First-principles data

| formula | space group | theory | ΔHf [eV/atom] |
|---|---|---|---|
| betaII-lithium iron silicate | - | r2SCAN+U | -2.49 |
| Ba3ZnO4 | Pmm2 | r2SCAN meta-GGA | -2.43 |